Within DFT-PBE, La2MnAlO6 [P4/mmm] is found to have a density of 6.602 g/cm³, a mean distance to the nearest neighbour of 2.073 Å, a lattice constant a of 3.866 Å, a lattice constant c of 7.671 Å and a mean distance from the Mn site to its 6 nearest neighbours of 1.942 Å.
Within DFT-PBE, In7GaAsSb7 [R3m] (+1.2% uniaxial strain along [0001]) is found to have a mean transverse strain of -0.258 %.